rutile SnO2, oxygen divacancy, charge +2, atom: Sn with 4 O at 2.05 to 2.06 Å, 2.1 Å from the defect by r2SCAN (remark: the vacancy's electrons may be shared out unevenly) -> net Bader charge on Sn in the ground state 1.91 e, defect-induced change in the Bader charge on tin -0.67 e
quartz (SiO2) (space group P3221), defect pair of tin at the silicon position and an oxygen self-interstitial, charge 0, atom: Sn with 5 O at 1.92 to 2.39 Å, part of the defect by r2SCAN -> net Bader charge on Sn in the ground state 2.52 e